h-boron nitride (space group P6₃/mmc), B-site Cu
functional: DD-RSH-CAM
d_min(Cu–N), q = -2: 1.93 Å
Cu off-site displacement, q = -2: 1.28 Å

YAl3N4 (space group Cm), Cu on Y's site, an ordered alloy
functional: DD-RSH-CAM
d_min(Cu–N), q = +4: 1.86 Å
Cu off-site displacement, q = +4: 1.08 Å
d_min(Cu–N), q = +2: 1.88 Å
Cu off-site displacement, q = +2: 0.58 Å
d_min(Cu–N), q = 0: 1.98 Å
Cu off-site displacement, q = 0: 0.18 Å

sinoite (N2OSi2), interstitial Cu atom (Cu(i))
functional: r²SCAN
d_min(Cu–N), q = +2: 2.17 Å
d_min(Cu–O), q = -1: 2.13 Å

α-GaN, interstitial Cu atom (Cu(i))
functional: HSE
d_min(Cu–N), q = +1: 1.99 Å